{"compound": "Ge", "space_group": "Fd-3m, cubic", "system": "carbon impurity on a germanium site at a pure-edge Lomer dislocation, Burgers vector 1/2⟨110⟩, line along ⟨110⟩, glide plane (001), core structure: 5/7 ring, one defect per 16.1 Å of line", "method": "r2SCAN", "remark": "the crystal between the cell's cores is strongly sheared", "nearest-neighbour distance of C in the bulk, charge state 0 [Å]": 2.10, "net charge on the carbon atom from Löwdin population analysis, for the bulk defect with total charge 0 [e]": -0.61, "relaxation volume in the bulk, charge state 0 [Å³]": -27.0}